{"formula": "WC-type MoN", "xc": "DFT (PBE)", "electronic DOS in a window of about ±0.2 eV centered on the Fermi energy [states/eV per atom]": 0.559, "mean carrier speed at the Fermi energy [10⁵ m/s]": 6.132}
{"formula": "rhombohedral IrAuZn₂Ge₂ (iridium gold zinc germanide)", "sg": "R3m, #160", "xc": "r2SCAN meta-GGA", "electronic DOS in a window of about ±0.2 eV centered on the Fermi energy [states/eV per atom]": 0.386}
{"formula": "rhombohedral Ni₄AgCuSn₂ intermetallic", "sg": "R-3m, #166", "xc": "DFT (PBE)", "electronic DOS in a window of about ±0.2 eV centered on the Fermi energy [states/eV per atom]": 0.521}
{"formula": "Ni2AuAlSb2", "sg": "R3m", "case": "-3.6% biaxial strain in the (0001) plane, other dimensions held", "xc": "DFT (PBEsol)", "electronic DOS in a window of about ±0.2 eV centered on the Fermi energy [states/eV per atom]": 0.356, "strain energy Es [meV atom⁻¹]": 40.96, "mean in-plane stress (negative in compression) [GPa]": -11.43}
{"formula": "NaCl-type ZrAs", "case": "(001) in-plane biaxial strain of +1.5%", "xc": "PW91", "electronic DOS in a window of about ±0.2 eV centered on the Fermi energy [states/eV per atom]": 0.541, "mean carrier speed at the Fermi energy [10⁵ m/s]": 6.880}
{"formula": "hexagonal Fe₆GaSn intermetallic", "sg": "P-6m2, #187", "case": "antiferromagnetic order between adjacent (0001) planes", "xc": "r2SCAN meta-GGA", "electronic DOS in a window of about ±0.2 eV centered on the Fermi energy [states/eV per atom]": 0.874, "spin polarisation in the vicinity of the Fermi level [%]": -9.47, "largest local magnetic moment (spin contribution) [μB]": 2.558}
{"formula": "NbMoSe4", "sg": "P-6m2", "case": "+0.75% biaxial strain in the (0001) plane", "xc": "GFN1-xTB (tight binding)", "remark": "doubtful: it relaxed to a cell whose proportions differ from the given one's by over 8%", "electronic DOS in a window of about ±0.2 eV centered on the Fermi energy [states/eV per atom]": 0.817, "strain energy Es [meV atom⁻¹]": 1.038, "mean in-plane stress (negative in compression) [GPa]": 1.027}
{"formula": "NbWSe4", "sg": "P-6m2", "case": "-4.5% uniaxial strain along [1-100]", "xc": "DFT (PBE)", "electronic DOS in a window of about ±0.2 eV centered on the Fermi energy [states/eV per atom]": 0.466}